First-principles data

Mg in fcc Al at the Σ = 11 symmetric tilt boundary, GB plane (332), rotation axis [11̄0], replacing Al at the most compressed boundary site, coverage of one solute atom per 1.12 nm²
functional: r2SCAN
remark: this method missed its lab check
segregation energy from a substitutional site in bulk Al (negative if bound): 0.01 eV